{"compound": "interstitial oxygen at the asymmetric 35.4° Σ27 grain boundary (1 -4 1)/(-11 -4 5) in face-centred cubic iridium", "system": "123 sites prescreened with a machine-learned potential, this one at rank 64 from the most stable, 1.06 solute atoms per square nanometre", "method": "r2SCAN", "remark": "not checked against measurements", "energy change on moving the solute from its most stable site in bulk Ir to this site (negative if bound) [eV]": -0.54}
{"compound": "bare θ-TaN(0001), ending in Ta", "system": "surface Ta atom (bonded to H and 3 N, and to C of the adsorbate; level with the adsorbate-free surface's top heavy atom) beside reacted HCOOH (split into CH2O (on Ta) and O (on Ta)), adsorbed at an areal density of 1.12/nm²", "method": "r2SCAN+rVV10", "remark": "the surface is metastable, as it has a lower form; other products may be lower", "d(Ta–H) [Å]": 2.08, "shortest Ta–N bond length [Å]": 2.23, "longest Ta-N bond distance [Å]": 2.28, "surface–adsorbate Ta–C bond length [Å]": 2.20}
{"compound": "disilicon dinitride oxide", "space_group": "Cmc2_1", "system": "complex of nitrogen-site carbon and a nitrogen-on-oxygen antisite defect, lowest-energy structure taken separately for each charge", "method": "DD-r2SCAN", "remark": "the supercell may bias an open shell's anisotropy; not checked against measurements", "lowest principal elastic dipole moment at charge -1 and E_F = E_v (positive sign: defect expands the lattice) [eV]": 5.4, "middle principal elastic dipole moment at charge -1, Fermi level at VBM (sign convention: positive expands the crystal) [eV]": 8.9, "P_max(q = -1, E_F = E_VBM), largest eigenvalue of the elastic dipole tensor (positive = expansion) [eV]": 11.9}
{"compound": "TiB2", "space_group": "P6/mmm", "system": "La on Ti's site, rich limits set by the pure elements or spontaneous vacancies, ignoring other compounds", "method": "RPBE on r2SCAN geometries", "remark": "not checked against measurements; may not be converged with the cell's size", "solution energy of La under Ti-rich conditions, relative to bulk La [eV]": 6.88, "solution energy of La under B-rich conditions, relative to bulk La [eV]": 3.77}
{"compound": "wurtzite AlN", "space_group": "P63mc", "system": "Li on Al's site next to Sc on Al's site, charge 0, spin 1, about Cs symmetry, nucleus: Al with 4 N at 1.87 to 1.89 Å, 1.89 Å from the atom with the most spin, mean of 2 alike", "method": "r2SCAN on HSE06 geometries", "²⁷Al quadrupolar coupling constant [MHz]": 3.20, "Voronoi spin population of the atom [electrons]": -0.003}
{"compound": "Ru(10-10) slab, initially bare, with Cl surface coverage of 2.2 atoms per square nanometre", "system": "reaction Cl(g) → Cl(surface), 0.92 nm² supercell", "method": "RPBE//r2SCAN+rVV10", "remark": "r2SCAN+rVV10 missed its lab check; its electronic state is in doubt; r2SCAN+rVV10's magnetism here may be an artefact", "cumulative average reaction energy up to this coverage, starting from zero [eV]": -3.51}
{"compound": "monoclinic hafnium oxide", "space_group": "P2_1/c", "system": "complex of oxygen-site sulfur and interstitial copper, charge +2, spin 1/2, on the O site with 3 Hf at a mean 2.08 Å, about C1 symmetry, nucleus: Hf with 7 O at 2.04 to 2.20 Å, 3.0 Å from the atom with the most spin", "method": "DD-PBE0 on HSE06 geometries", "remark": "hardly checked against measurements for such a metal; the isotropic part lacks core polarization", "isotropic hyperfine coupling constant of ¹⁷⁷Hf [MHz]": -3.42, "¹⁷⁷Hf anisotropic hyperfine parameter b (A∥ = a + 2b) [MHz]": 0.29}
{"compound": "RuO4 adsorbed on Ru/Si-terminated CsCl-type RuSi(110) precovered with 16.5 Ru per nm²", "system": "supercell area of 0.97 nm²", "method": "rev-vdW-DF2", "remark": "the surface itself rearranges; it may split as it lands", "net Bader charge of the adsorbate [e]": -1.94, "ΔΦ_ads [eV]": 0.45, "ω_max of the adsorbate (harmonic) [cm-1]": 653}